[r²SCAN+rVV10] α-quartz SiO2(0001) with 9.7 geminal silanols per nm², etch step (*O)2SiF2 + ClF3(g) → (*O)SiF3 + *OClF2 (ClF3 breaking the Si-O back bond), 1.44 nm² cell: d(Si–F) of the new bond in the product = 1.58 Å, d(O–Cl) of the new bond in the product = 1.74 Å
[r²SCAN+rVV10] β-Si3N4(0001) with NH2 and NH coverages of 6.0 and 6.0 nm⁻², etch step (*N)2(*NH)SiF + HF(g) + H2O(g) → (*N)2SiF2···*NH2 + H2O(g) (HF adding across the Si-N back bond (to *NH), with H2O as the proton's relay; biaxially strained by -4%), 1.38 nm² cell (remark: other bonds change too): d(Si–F) of the new bond in the product = 1.70 Å, d(N–H) of the new bond in the product = 1.04 Å